Calculations on gaseous Ge(NH2)(NMe2)3 with PBE0-D3(BJ) yield a dipole moment of 0.56 D, a HOMO energy level of -5.75 eV, a theoretical HOMO–LUMO gap of 5.45 eV, a zero-point vibrational correction of 717.5 kJ mol⁻¹, a S° at T = 298 K of 534 J/(mol K) and a calculated harmonic wavenumber of the strongest IR absorption band of 2958 cm⁻¹.
Calculations on gaseous Si(iPr)F3 (name: trifluoro(isopropyl)silane) with ωB97M-V without VV10//ωB97X-D3(BJ) yield a dipole moment of 2.58 D.
With ωB97M-V without VV10//ωB97X-D3(BJ), we obtain for gaseous InCl3(NHMe2) (name: trichloro(dimethylamine)indium) a dipole moment of 6.32 D.
With scalar-relativistic r2SCAN, we obtain for an isolated Kr⁰–La⁰ atom pair (lowest electronic state found, positive when La carries the partial positive charge) a dipole moment with the atoms 0.35 Å apart of -2.33 D, a dipole moment with the atoms 0.4 Å apart of -0.23 D, a dipole moment with the atoms 0.45 Å apart of 0.15 D, a dipole moment with the atoms 0.5 Å apart of -0.38 D, a dipole moment with the atoms 0.6 Å apart of -0.30 D and a dipole moment with the atoms 0.7 Å apart of -0.29 D.
With ωB97M-V without VV10//ωB97X-D3(BJ), we obtain for gaseous Mo(NtBu)F (name: (tert-butylimido)fluoromolybdenum) a dipole moment of 2.85 D.
Calculations on gaseous Ge(OEt)4 (name: tetraethoxygermane) with ωB97M-V without VV10//ωB97X-D3(BJ) yield a dipole moment of 0.03 D.
With PBE0-D3(BJ), we obtain for gaseous AlH3(NH3) a dipole moment of 5.37 D, a HOMO energy level of -7.43 eV, a theoretical HOMO–LUMO gap of 6.44 eV, a zero-point vibrational correction of 154.4 kJ mol⁻¹, a S° at T = 298 K of 270 J/(mol K) and a calculated harmonic wavenumber of the strongest IR absorption band of 1839 cm⁻¹.
Calculations on gaseous Cu(C15H21N2)2 (C15H21N2 has SMILES CN=C(C=C(C)[N-]CC(C)C)c1ccccc1) (from the crystal with space group C2/c, 2 formula units per primitive cell) with rev-vdW-DF2 yield a dipole moment of 0.05 D, a lowest ω_harm of 18 cm⁻¹ and a mean Cu-N bond length of 1.960 Å.